crystal	system	method	remark	result
α-cristobalite SiO₂(101) at a surface fluorine density of 4.9 nm⁻²	etch step (*O)SiF3 + CH3F(g) → *OCH3 + SiF4(g) (CH3F breaking the last Si-O back bond; once the site has reacted with 2 HF), in-plane supercell area: 1.63 nm2	rev-vdW-DF2//r²SCAN+rVV10	r2SCAN+rVV10 missed its lab check on barriers	reaction barrier with respect to the adsorbed reactant 2.79 eV; energy of the TS referenced to the separated reactants 2.42 eV; reverse barrier from the adsorbed products 2.89 eV; overall activation barrier including product desorption (maximum energy increase from any state to a subsequent one) 2.79 eV
H-terminated Si(001)-(2×1) with nonrebonded SB steps	reaction H* + H* → H2(g) (recombinative desorption) at two neighbouring atoms of a step's edge (Si-H and Si-H), 4.73 nm² simulation cell	r²SCAN+rVV10	this method missed its lab check on barriers; a spin crossing wasn't calculated	E_a 2.41 eV; effective energy barrier including the desorption step (largest climb from any state to any later state) 2.41 eV